Simulation summary

| compound | symmetry | system | theory | result |
|---|---|---|---|---|
| trigonal Sn3NbS2Se3 | P3m1 | - | r2SCAN+rVV10 | softest optical mode frequency at q = 0 (negative if unstable) 19.09 cm⁻¹ |
| α-calcium | - | +3% uniaxial strain along [111], other dimensions held | SCAN | basal-plane resistivity scaling figure of merit (ρ_0λ) 11.99 10⁻¹⁶ Ω m²; ρ × λ parallel to the c axis 13.29 10⁻¹⁶ Ω m² |
| cubic MnPd2In | Fm-3m | - | LAK | average volume per atom 17 Å³/atom |
| cubic TaWTiRu | F-43m | - | PET-OMAD-S (machine-learned potential) | average volume per atom 15 Å³/atom |